According to LDA, SnTe₂ (space group P6₃mc, no. 186) (under uniaxial strain of -3% in the [0001] direction) (remark: doubtful) has a DOS within ~0.2 eV of E_F of 0.502 states/eV per atom.